{"formula": "Ni₃Cu", "sg": "I4/mmm", "xc": "revPBE", "magnetic moment per atom [μB/atom]": 0.40}
{"formula": "KFe6Au4", "sg": "Fddd", "xc": "DFT (PBE)", "magnetic moment per atom [μB/atom]": 1.56}